First-principles data

1. Hg4Zn4SeSTe6 (P1), +3.6% biaxial strain in the (001) plane: HSE06 calculated smallest direct gap 0.419 eV
2. hexagonal Cr$_2$N, at 16 GPa: r2SCAN density of states within about 0.2 eV of the Fermi level 0.997 states/eV per atom
3. Co2Cu5 (R-3m): PET-OMat-S (machine-learned potential) bulk modulus 156 GPa
4. La$_4$PdO$_7$ (C2/m), +1% strain along [001], no Poisson relaxation: r2SCAN calculated smallest direct gap 1.141 eV
5. Hf$_6$HgBi$_2$ (P$\bar{6}$2m): PBEsol energy of formation -0.1 eV/atom
6. Ba$_4$SbTe$_2$Cl (I4/mmm): PBEsol volume 41 Å³/atom
7. CrPt$_4$Ni$_3$ (I4/mmm): r2SCAN (remark: doubtful) energy of formation -0.2 eV/atom
8. ScAg$_5$As (P4/mmm), (001)-plane biaxial strain: -1%: r2SCAN+SOC density of states within about 0.2 eV of the Fermi level 0.517 states/eV per atom, energy relative to the unstrained cell 0.901 meV/atom, mean in-plane stress, positive in tension -0.742 GPa
9. HfZr$_2$S$_3$Se$_3$ (Cm), (001)-plane biaxial strain: -0.8%: HLE16 calculated band gap 0.9 eV
10. Y$_4$Ge$_2$SeS (R3m): SevenNet-0 (machine-learned potential) bulk modulus 69 GPa
11. In$_2$PAs (P3m1): SCAN+rVV10 density of states within about 0.4 eV of the Fermi level 0.349 states/eV per atom
12. Zr6RuRh (I4/mmm), -2.4% biaxial strain in the (001) plane: PET-MAD-S 1.6 (machine-learned potential) energy relative to the unstrained cell 8.495 meV/atom, mean in-plane stress, positive in tension -2.584 GPa
13. NiTa$_3$Nb$_2$Ru$_6$ (P4mm): PBEsol volume 15 Å³/atom
14. LaPdPb$_2$ (Cmcm), with the lattice vectors of LaPdSn$_2$: HSE06 calculated band gap 0.0 eV
15. W (Cccm): LDA density of states within about 0.2 eV of the Fermi level 0.966 states/eV per atom
16. CrNbCN (C2/m): PBEsol density of states within about 0.2 eV of the Fermi level 0.572 states/eV per atom, spin polarisation near the Fermi level 21.21 %, largest spin moment on one atom 0.567 μB
17. RbAu$_2$PSe$_4$ (I222), (001)-plane biaxial strain: +1.5%: r2SCAN+SOC calculated band gap 1.4 eV
18. Li$_2$AgAuP$_4$ (P1): PBEsol energy of formation -0.3 eV/atom
19. MnAu2In (Pmmm): LDA volume 17 Å³/atom
20. Fe5PdNi6 (Cmmm), -1.5% uniaxial strain along [100]: MACE-MPA-0 (machine-learned potential) energy relative to the unstrained cell 1.020 meV/atom, uniaxial stress, positive in tension -1.805 GPa
21. FrKMnF$_5$ (Pmmm), shear strain of +3.6% between the [001] and [100] directions: PBEsol largest spin moment on one atom 3.279 μB, energy relative to the unstrained cell 1.089 meV/atom, shear stress 0.495 GPa
22. BaTaNO$_2$ (P4/mmm): r2SCAN energy of formation -2.6 eV/atom
23. RhIn2 (Fm-3m): RPA@r2SCAN energy of formation -0.3 eV/atom
24. CoTi$_3$Cu$_4$ (P4mm): SevenNet-l3i5 (machine-learned potential) volume 13 Å³/atom
25. Hf$_3$SiC (Cmcm), (001)-plane biaxial strain: -2.4%, cell clamped out of plane: PET-OMAD-S (machine-learned potential) energy relative to the unstrained cell 20.89 meV/atom, mean in-plane stress, positive in tension -9.145 GPa
26. Ta$_3$Mo$_5$ (Imm2), (100)-plane biaxial strain: +2%: r2SCAN calculated band gap 0.0 eV
27. GdLa₆Se₈ (Fm-3m), -1.2% biaxial strain in the (001) plane: r2SCAN density of states within about 0.4 eV of the Fermi level 0.554 states/eV per atom, largest spin moment on one atom 7.095 μB, energy relative to the unstrained cell 4.409 meV/atom, mean in-plane stress, positive in tension -2.066 GPa
28. NbWSe$_5$ (P2$_1$/m), (100)-plane biaxial strain: +1.6%: rev-vdW-DF2 density of states within about 0.4 eV of the Fermi level 0.234 states/eV per atom, energy relative to the unstrained cell 4.615 meV/atom, mean in-plane stress, positive in tension 2.160 GPa
29. MgZn$_3$O$_4$ (Pm): PBEsol (remark: doubtful) static permittivity 9
30. RuIrCo (P3m1), at 12 GPa: BEEF-vdW (remark: doubtful) magnetocrystalline anisotropy (positive for an easy axis) 0.435 meV/atom, magnetocrystalline anisotropy per volume (positive for an easy axis) 5.428 MJ/m³, orbital moment of the most magnetic element 0.094 μB
31. H$_4$GeNCl$_3$ (R3): LDA (remark: doubtful: it relaxed to a cell whose proportions differ from the given one's by over 8%) calculated smallest direct gap 1.010 eV
32. HgCd$_5$S$_4$Te$_2$ (P3m1): PBEsol+D3(BJ) volume 27 Å³/atom